Calculated properties

[r2SCAN meta-GGA] La3NbO7 [C2221], Hf substituting for Nb, 1 in 4: length of lattice vector a = 7.751 Å, lattice parameter b = 11.08 Å, unit-cell parameter c = 7.850 Å, average distance from the dopant site to its 6 nearest neighbors = 2.098 Å, relative variation of the volume per atom = 0.318 %
[r2SCAN meta-GGA] GaMg3 [R-3m], substitutional Si on the Ga site (site 1 of 2), 1-in-8 replacement: length of lattice vector a = 6.090 Å, unit-cell parameter c = 29.77 Å, average distance from the dopant site to its 12 nearest neighbors = 3.024 Å, relative variation of the volume per atom = -0.621 %